DFT results

Q: What does PBE give for chalcopyrite InAgTe$_{2}$?
A: The magnetic moment is 0.00 μB per atom.